Simulation summary

Within PBEsol + dilute-defect thermodynamics, Al6Re in Cmcm (Al-rich by 0.2 at.%) (remark: the same calculation in r2SCAN missed its lab check on diffusion in compounds; a lower path may exist; may depend on the cell's size) is found to have a Q_eff for b-axis diffusion via divacancies at 300 °C, E_f + Em of 4.59 eV.